Calculated properties

Crystal, Symmetry, Case, Functional, Computed Eg [eV]
BaCuBSe₃, C2/m, at 6 GPa, DFT-PBEsol, 0.27
Hf₂NbSe₂Te₄, P3m1, +1.5% axial strain in the [11-20] direction, HSE06+D3(BJ), 0.00